Calculations on SrCl4 in P-1 with MACE-MPA-0 (machine-learned potential) yield a formation enthalpy of -1.61 eV/atom. Calculations on tetragonal Pt4Au in I4/m with r²SCAN yield a formation enthalpy of 0.05 eV/atom. Calculations on trigonal Cr2PdTe6 in P-31m with MACE-MPA-0 (machine-learned potential) (remark: doubtful: it includes the strain energy of another functional's geometry) yield a formation enthalpy of -0.24 eV/atom. With MACE-MPA-0 (machine-learned potential), we obtain for BaCu2Si in P63/mmc a formation enthalpy of -0.27 eV/atom. Calculations on orthorhombic La6Ag3Au in Amm2 with BEEF-vdW yield a formation enthalpy of -0.32 eV/atom. Calculations on monoclinic V2Se3 in Cm with MACE-MPA-0 (machine-learned potential) yield a formation enthalpy of -0.63 eV/atom. With LDA, we obtain for tetragonal TiTa in P4/nmm (remark: doubtful: it includes the strain energy of another functional's geometry) a formation enthalpy of 0.08 eV/atom. With PET-MAD-S 1.6 (machine-learned potential), we obtain for cubic Nb3Al2C in P4132 a formation enthalpy of -0.57 eV/atom. With PBEsol, we obtain for PbClBr in Pnma a formation enthalpy of -1.14 eV/atom. With PET-MAD-S 1.6 (machine-learned potential), we obtain for orthorhombic CaY2Au2AgIn3 in Imm2 a formation enthalpy of -0.74 eV/atom. With PBEsol, we obtain for hexagonal iron monogermanide a formation enthalpy of -0.20 eV/atom. Calculations on trigonal Mg7Pd2Ag in P3m1 with r2SCAN+rVV10 (remark: doubtful: it includes the strain energy of another functional's geometry) yield a formation enthalpy of -0.25 eV/atom. In the lab, SrHfO3 (Pnma) shows a formation enthalpy of -426.26 kcal/mol (298 K). Calculations on tetragonal strontium hafnium oxide with SevenNet-0 (machine-learned potential) yield a formation enthalpy of -3.43 eV/atom. With r²SCAN, we obtain for monoclinic MnRhCl6 in C2 (remark: doubtful: it includes the strain energy of another functional's geometry) a formation enthalpy of -1.08 eV/atom. With r2SCAN+D3(BJ), we obtain for a two-dimensional crystal of monoclinic ScSb5Se6Te3 in Cm (1 monolayer) a formation enthalpy of -0.45 eV/atom. With PBEsol, we obtain for tetragonal Sc2Hf2PdPt11 in I4/mmm a formation enthalpy of -1.10 eV/atom. With MACE-MPA-0 (machine-learned potential), we obtain for triclinic ordered Ge0.5Sn0.25Si0.25O2 in P-1 a formation enthalpy of -1.98 eV/atom. Calculations on a two-dimensional crystal of rhombohedral PtSSe in R-3m (1 monolayer) with r2SCAN+rVV10 (remark: doubtful: it includes the strain energy of another functional's geometry) yield a formation enthalpy of -0.38 eV/atom. Calculations on monoclinic Ta2VRh3Ni6 in C2/m with PBEsol yield a formation enthalpy of -0.40 eV/atom. With HSE06, we obtain for orthorhombic Si4C3Ge in Pmc21 a formation enthalpy of 0.06 eV/atom. With LDA, we obtain for orthorhombic Sr2SnP2 in Cmc21 (remark: doubtful: it includes the strain energy of another functional's geometry) a formation enthalpy of -0.91 eV/atom. With r²SCAN, we obtain for tetragonal Cs2HfBr4ClI in I4mm a formation enthalpy of -2.02 eV/atom. With SevenNet-0 (machine-learned potential), we obtain for triclinic Ca3MgNb2N6 in P1 a formation enthalpy of -1.11 eV/atom. Calculations on La2H4BrCl in P2/m with PET-MAD-S 1.6+D3(BJ) (machine-learned potential) yield a formation enthalpy of -1.41 eV/atom. Calculations on monoclinic ordered NaSn0.5Ge0.5F2Br in Pm with PET-MAD-S 1.6 (machine-learned potential) yield a formation enthalpy of -2.14 eV/atom. With MACE-MPA-0 (machine-learned potential), we obtain for monoclinic CoNi2Au3Sn6 in C2/m a formation enthalpy of -0.20 eV/atom. Calculations on tetragonal Hf2Pt3Pd in P4mm with r2SCAN+SOC (remark: doubtful: it includes the strain energy of another functional's geometry) yield a formation enthalpy of -1.03 eV/atom. Calculations on monoclinic PdNiSn4 in P21/c with LDA (remark: doubtful: it includes the strain energy of another functional's geometry) yield a formation enthalpy of -0.23 eV/atom. Measurements on NiH0.5 (alloy) find a formation enthalpy of -2.2 kJ/mol, or -0.0152 eV/atom (298 K, calorimetry). Calculations on trigonal Ni2H in P-3m1 with PBEsol yield a formation enthalpy of -0.07 eV/atom. With LDA, we obtain for cubic MgCuP in F-43m (remark: doubtful: it includes the strain energy of another functional's geometry) a formation enthalpy of -0.38 eV/atom. Calculations on tetragonal Cs2AgPbBr6 in I4/m with LDA yield a formation enthalpy of -1.44 eV/atom. Calculations on tetragonal SrAu2Sn2 in P4/nmm with PET-OMat-S (machine-learned potential) yield a formation enthalpy of -0.58 eV/atom.